Within optB88-vdW//rev-vdW-DF2, the reaction Rh(acac)(cod)* → Rh(acac)* + cod* on Rh(211) precovered with 5.6 Al per nm² (1.78 nm² cell, acac: acetylacetonate, cod: 1,5-cyclooctadiene) (remark: the same calculation in rev-vdW-DF2 missed its lab check on clean surfaces' barriers) is found to have a TS energy vs. gas-phase reactant of -2.52 eV. the cleavage reaction N2H4(a) → 2 NH2(a) on the C2H5-covered Ru(10-15) facet (5.9 C2H5 per square nanometre) (slab cell with a surface area of 1.35 nm²) was studied in rev-vdW-DF2 (remark: this method missed its lab check on clean surfaces' barriers; the layer has a lower arrangement that the search missed; the layer rearranges into a higher form than its reference, and a lower one may exist; the search may have missed a lower arrangement of the layer; any barrier to entering the layer is left out), where its TS energy vs. gas-phase reactant equals -0.31 eV. the surface reaction SiI4_ads → SiI3_ads + I_ads on NiSi(010) terminated by both Ni and Si atoms (axis convention b < a < c) was studied in optB88-vdW//rev-vdW-DF2 (remark: the same calculation in rev-vdW-DF2 missed its lab check; it probably has a faster way to split; an earlier saddle may be higher; a reactant or product has no intact minimum), where its TS energy vs. gas-phase reactant equals -2.72 eV. the Si2Cl6* → SiCl2SiCl3* + Cl* step on Si-terminated TaSi2(10-12) at a N(CH3)2 precoverage of 2.6 nm⁻² (slab cell with a surface area of 1.53 nm²) was studied in RPBE//rev-vdW-DF2, where its TS energy vs. gas-phase reactant equals 1.66 eV and its ΔETS relative to the clean surface (gas-phase reference for both) equals 0.51 eV. the reaction Mo(CH2CHCH2)Cp(CO)2* → Mo(cyclo[CCHCHCHCH])(CH2CHCH2)(CO)2* + H* on Mo(110) precovered with 9.1 CO per nm² (1.75 nm² cell) was studied in r²SCAN+rVV10//rev-vdW-DF2 (remark: the same calculation in rev-vdW-DF2 missed its lab check on clean surfaces' barriers; the barrier may be far too high, as the path may not begin at the reactant's lowest pose; any barrier to entering the layer is left out), where its TS energy vs. gas-phase reactant equals -1.13 eV. Within optB88-vdW//rev-vdW-DF2, the reaction TaI5* → TaI4* + I* on Al-terminated Al3Ta(110) precovered with 17.2 Al per nm² (1.4 nm² cell) (remark: the same calculation in rev-vdW-DF2 missed its lab check on clean surfaces' barriers) is found to have a TS energy vs. gas-phase reactant of -2.10 eV and a ΔETS relative to the clean surface (gas-phase reference for both) of 0.39 eV. Within optB88-vdW//rev-vdW-DF2, the reaction TiCpCl3* → Ti(cyclo[CCHCHCHCH])Cl3* + H* on Al-terminated Al3Ti(110) precovered with 17.1 H per nm² (slab cell with a surface area of 1.4 nm²) (remark: the same calculation in rev-vdW-DF2 missed its lab check on clean surfaces' barriers; the surface itself rearranges; the layer rearranges into a higher form than its reference, and a lower one may exist; the search may have missed a lower arrangement of the layer; any barrier to entering the layer is left out) is found to have a TS energy vs. gas-phase reactant of -0.02 eV. Within r²SCAN+rVV10//rev-vdW-DF2, F transfer from adsorbed SiF2I2 to the Si/Ti-terminated C54-TiSi2(131) surface (unit cell with a < b < c) to give SiFI2* and F* (remark: the same calculation in rev-vdW-DF2 missed its lab check; it probably has a faster way to split; only an estimate, as no saddle converged; a reactant or product has no intact minimum) is found to have a TS energy vs. gas-phase reactant of -1.15 eV. Within rev-vdW-DF2, *HCHO → *HCO + *H on Ir(111) predosed with chlorine to 7.8 atoms nm⁻² (slab cell with a surface area of 1.03 nm²) (remark: this method missed its lab check on clean surfaces' barriers; the layer rearranges into a higher form than its reference, and a lower one may exist; the search may have missed a lower arrangement of the layer; any barrier to entering the layer is left out) is found to have a TS energy vs. gas-phase reactant of -0.01 eV. the reaction Al(N(CH3)2)3* → Al(N(CH3)2)2* + N(CH3)2* on Al-terminated RuAl(100) precovered with 1.9 PF3 per nm² (slab cell with a surface area of 1.61 nm²) was studied in RPBE//rev-vdW-DF2 (remark: only an estimate, as no saddle converged; a reactant or product has no intact minimum), where its TS energy vs. gas-phase reactant equals -0.20 eV and its ΔETS relative to the clean surface (gas-phase reference for both) equals 0.31 eV. Within RPBE//rev-vdW-DF2, the reaction SiH2I2* → SiHI2* + H* on Si-terminated tetragonal MoSi2(112) precovered with 9.7 CO per nm² (1.24 nm² cell) (remark: the layer has a lower arrangement that the search missed; the surface itself rearranges; counts from the reactant's rearranged layer; the top may be too high, as its layer is in a higher form than the reactant's; may include a further rebuilding of the surface) is found to have a TS energy vs. gas-phase reactant of 4.88 eV. Within RPBE//rev-vdW-DF2, Al(CH3)2Cl* → Al(CH3)Cl* + CH3* on the Al/Sc-terminated Al3Sc(111) surface with 16.4 preadsorbed Al atoms/nm² (slab cell with a surface area of 1.16 nm²) (remark: the saddle has no imaginary mode on a rigid slab; the surface itself rearranges) is found to have a TS energy vs. gas-phase reactant of -0.35 eV.